{"compound": "Mg4GeSiO8", "space_group": "F-43m", "method": "rigid-ion Morse (force field)", "remark": "without LO-TO splitting", "top zone-centre optical mode [cm-1]": 895}
{"compound": "lanthanum rhodium cobalt boride La3Rh6Co2B6", "space_group": "Fmmm", "method": "DFT (PBE)", "magnetization M [μ_B/atom]": 0.0}